First-principles data

1. AlIn3P4 (P-43m): PBE+D3 (remark: doubtful: it includes the strain energy of another functional's geometry) formation energy referenced to the F-43m phases of InP and AlP -27.82 meV atom⁻¹